Lu6In3PN2 (C2/m); PET-OMat-S (machine-learned potential); B0: 77 GPa
monoclinic MoTa2ZrSi2 (Cm); MACE-MPA-0 (machine-learned potential); formation energy: -0.53 eV atom⁻¹